- amorphous SiO2 containing 1.4 free OH per nm², ligand transfer O* + SOF2 → O-SOF* + F*, which hands F to a top Si atom (originally bonded to 4 O), lateral cell area of 1.45 nm²: rev-vdW-DF2//r2SCAN+rVV10 (remark: not checked against measurements; one patch of a glass that a learned potential made; the site is in a strained three-membered ring; the surface is metastable, as it has a lower form) adsorption energy of the unreacted molecule (negative = exothermic) -0.40 eV, reaction energy from the separated reactants to the product -1.63 eV